- ordered Sr$_{0.5}$Ca$_{0.5}$SnO$_{3}$ in Imm2, #44: DFT (LDA) lowest q = 0 optical phonon frequency ν$_{opt}$ (minus sign if imaginary) -58.06 cm-1, mean electronic dielectric constant ε$_{∞}$ 4.275, polarization-averaged long-wavelength refractive index 2.068